Computed values

DFT-r2SCAN predicts that BaAg12 [No. 139] has a CIELAB lightness of 92, a CIELAB red-green coordinate a* of -1, a CIELAB b* (+ yellow, − blue) of 4 and a chroma (C*_ab) of 4. DFT-r2SCAN predicts that Hf2PtGa2 [No. 127] has a CIELAB lightness of 74, a CIELAB red-green coordinate a* of 2, a CIELAB b* (+ yellow, − blue) of -2 and a chroma (C*_ab) of 3. DFT-r2SCAN predicts that Nb2Co2Ga [No. 127] has a CIELAB lightness of 81, a CIELAB red-green coordinate a* of 1, a CIELAB b* (+ yellow, − blue) of -1 and a chroma (C*_ab) of 2. DFT-r2SCAN gives Pd8Pt2Ga [No. 12] a CIELAB lightness of 87, a CIELAB red-green coordinate a* of 1, a CIELAB b* (+ yellow, − blue) of 4 and a chroma (C*_ab) of 4. DFT-r2SCAN predicts that Y2W2C3 [No. 12] has a CIELAB lightness of 72, a CIELAB red-green coordinate a* of 3, a CIELAB b* (+ yellow, − blue) of 9 and a chroma (C*_ab) of 10. DFT-r2SCAN predicts that LaY3Al2 [No. 26] has a CIELAB lightness of 78, a CIELAB red-green coordinate a* of 1, a CIELAB b* (+ yellow, − blue) of 2 and a chroma (C*_ab) of 3. DFT-r2SCAN gives TaV5C4 [No. 12] a CIELAB lightness of 78, a CIELAB red-green coordinate a* of -2, a CIELAB b* (+ yellow, − blue) of 3 and a chroma (C*_ab) of 4. DFT-r2SCAN gives Ti5WRh4 [P4/mmm] a CIELAB lightness of 76, a CIELAB red-green coordinate a* of 0.00, a CIELAB b* (+ yellow, − blue) of 4 and a chroma (C*_ab) of 4. DFT-r2SCAN gives NiIr3Ga4 [No. 139] a CIELAB lightness of 78, a CIELAB red-green coordinate a* of 1, a CIELAB b* (+ yellow, − blue) of 10 and a chroma (C*_ab) of 10. DFT-r2SCAN predicts that TbPtGe [Pnma] has a CIELAB lightness of 72, a CIELAB red-green coordinate a* of 0.00, a CIELAB b* (+ yellow, − blue) of 6 and a chroma (C*_ab) of 6. r²SCAN+rVV10 predicts that CuNb2Se4 [No. 156] has a CIELAB lightness of 68, a CIELAB red-green coordinate a* of -2, a CIELAB b* (+ yellow, − blue) of -5 and a chroma (C*_ab) of 5. r²SCAN+rVV10 gives Ba2TaAs3 [No. 63] a CIELAB lightness of 66, a CIELAB red-green coordinate a* of 2, a CIELAB b* (+ yellow, − blue) of -2 and a chroma (C*_ab) of 3. DFT-r2SCAN predicts that La6Mg23C [Fm-3m] has a CIELAB lightness of 87, a CIELAB red-green coordinate a* of 0.00, a CIELAB b* (+ yellow, − blue) of 4 and a chroma (C*_ab) of 4. DFT-r2SCAN predicts that TbCu2Ge2 [I4/mmm] has a CIELAB lightness of 75, a CIELAB red-green coordinate a* of 4, a CIELAB b* (+ yellow, − blue) of 0.00 and a chroma (C*_ab) of 4. DFT-r2SCAN predicts that SrPt6Au6 [Immm] has a CIELAB lightness of 81, a CIELAB red-green coordinate a* of 1, a CIELAB b* (+ yellow, − blue) of 3 and a chroma (C*_ab) of 3. r²SCAN+rVV10 gives Ba4LaSe5 [No. 139] a CIELAB lightness of 43, a CIELAB red-green coordinate a* of 0.00, a CIELAB b* (+ yellow, − blue) of -12 and a chroma (C*_ab) of 12.